Mn9O10 (C2/m)
functional: r²SCAN+U
maximum local moment m_max: 4.22 μ_B
magnetisation μ_0M: 0.27 T
magnitude of the spin polarisation of the Fermi-level density of states: 46 %
magnetic energy difference ΔE = E_other − E_FM (lowest-energy other order): -37 meV per magnetic atom